Calculations on the S vacancy in zincblende zinc(II) sulfide (lowest-energy structure taken separately for each charge) with DD-r2SCAN (remark: not checked against measurements) yield a relaxation volume (charge 0) of -18.9 Å³, a slope of the formation energy with tensile biaxial strain in the (001) plane (charge 0) of 76 meV/%, a slope of the formation energy with tensile strain under uniaxial stress along [110] (charge 0, minimum over orientations) of 18 meV/% and a slope of the formation energy with tensile strain under uniaxial stress along [110] (charge 0, maximum over orientations) of 60 meV/%.
Calculations on nitrogen replacing silicon at the Shockley partial of 90° character in silicon (Si) (Fd-3m) (Burgers vector 1/6⟨112⟩, line along ⟨110⟩, glide plane (111), core structure: glide set, with the double-period reconstruction, one defect per 15.4 Å of line) with r²SCAN (remark: this method missed its lab check) yield a binding energy to the dislocation (positive if they attract, Fermi level 0.07 eV above the valence band) of 1.21 eV and a binding energy to the dislocation (positive if they attract, Fermi level 0.59 eV above the valence band) of 1.35 eV.